## Ti3O3N2 [Cmcm, #63]
r2SCAN+rVV10 results
magnetization M: 0.00 μ_B/atom